Simulation summary

According to PBEsol, EuIn2Al2 (Imm2) has a calculated density of 6.109 g/cm^3, an average distance from each atom to its closest neighbor of 2.810 Å, an a-axis lattice constant of 4.507 Å, a unit-cell edge length b of 4.566 Å, a c lattice constant of 11.51 Å and a ⟨d⟩ from the Eu site to its 16 NNs of 3.562 Å.
At the PBEsol level, LuAl3C3 (P63/mmc) shows a calculated density of 5.760 g/cm^3, an average distance from each atom to its closest neighbor of 2.081 Å, an a-axis lattice constant of 3.382 Å, a c lattice constant of 16.99 Å and a ⟨d⟩ from the Lu site to its 6 NNs of 2.475 Å.
According to r2SCAN, SnSi3C4 (Cm) has a calculated density of 4.422 g/cm^3, an average distance from each atom to its closest neighbor of 1.796 Å, an a-axis lattice constant of 9.563 Å, a unit-cell edge length b of 2.817 Å, a c lattice constant of 7.019 Å and a β (conventional cell) of 94.52 deg.
At the r2SCAN level, GaSb (Cmcm) (at 2 GPa) shows a calculated density of 6.912 g/cm^3, an average distance from each atom to its closest neighbor of 2.793 Å and a minimum Ga–neighbor distance d_min of 2.793 Å. As measured, GaSb (cubic, F-43m) at ambient pressure has a density of 5.61 g/cm³.
At the PBE level, Rb6TlAlO6 (Cm) shows a calculated density of 4.482 g/cm^3, an average distance from each atom to its closest neighbor of 2.309 Å, an a-axis lattice constant of 7.465 Å, a unit-cell edge length b of 11.90 Å, a c lattice constant of 7.145 Å and a β (conventional cell) of 101.3 deg.
According to PBEsol, CdZnS2 (P-4m2) has a calculated density of 4.592 g/cm^3, an average distance from each atom to its closest neighbor of 2.382 Å, an a-axis lattice constant of 3.932 Å, a c lattice constant of 5.657 Å and a minimum Cd–neighbor distance d_min of 2.510 Å.
According to PBEsol, InAgO (Cmme) has a calculated density of 7.343 g/cm^3, an average distance from each atom to its closest neighbor of 2.148 Å and a unit-cell edge length b of 8.672 Å.
At the PBE level, Hf2TaNbC4 (P4mm) shows a calculated density of 11.89 g/cm^3 and an average distance from each atom to its closest neighbor of 2.250 Å.
At the PBEsol level, Ba2ZrTiSe6 (P-3m1) shows a calculated density of 5.685 g/cm^3, an average distance from each atom to its closest neighbor of 2.759 Å, an a-axis lattice constant of 6.999 Å, a c lattice constant of 6.111 Å and a ⟨d⟩ from the Se site to its 2 NNs of 2.606 Å.
According to PBEsol, In3Al2NP4 (R3m) has a calculated density of 4.204 g/cm^3, an average distance from each atom to its closest neighbor of 2.309 Å, an a-axis lattice constant of 3.912 Å, a c lattice constant of 47.94 Å and a ⟨d⟩ from the In site to its 4 NNs of 2.451 Å.
According to r2SCAN, alpha-CsSnI3 (Pm-3m) (-2% uniaxial strain along [001]) has a calculated density of 4.382 g/cm^3, an average distance from each atom to its closest neighbor of 3.350 Å, a shortest bond length from Sn to its first coordination sphere of 3.059 Å, a longest center-to-vertex distance in the Sn coordination polyhedron of 3.129 Å and a mean strain normal to the load axis of 0.234 %.
At the PBEsol level, zinc germanium dinitride (ZnGeN2) (R3m) shows a calculated density of 5.968 g/cm^3, an average distance from each atom to its closest neighbor of 1.880 Å, an a-axis lattice constant of 3.186 Å, a c lattice constant of 15.76 Å and an average Ge-site bond length (first coordination sphere) of 1.795 Å.
At the r2SCAN level, InAlBN3 (P3m1) shows a calculated density of 5.114 g/cm^3, an average distance from each atom to its closest neighbor of 1.755 Å, an a-axis lattice constant of 3.077 Å, a c lattice constant of 7.707 Å and a ⟨d⟩ from the In site to its 4 NNs of 2.086 Å.
According to PBEsol, Au2AgSb (P-6m2) has a calculated density of 12.20 g/cm^3 and a ⟨d⟩ from the Sb site to its 6 NNs of 2.807 Å.
At the PBE level, Li3SbTe4 (P-43m) shows a calculated density of 3.405 g/cm^3, an average distance from each atom to its closest neighbor of 2.792 Å, an a-axis lattice constant of 6.829 Å and a ⟨d⟩ from the Te site to its 4 NNs of 2.851 Å.
At the r2SCAN level, GaAlP2 (Cm) (Cm order with 50% unlike pairs) shows a calculated density of 3.233 g/cm^3, an average distance from each atom to its closest neighbor of 2.361 Å, an a-axis lattice constant of 14.33 Å, a unit-cell edge length b of 3.853 Å, a c lattice constant of 9.204 Å and a β (conventional cell) of 105.8 deg.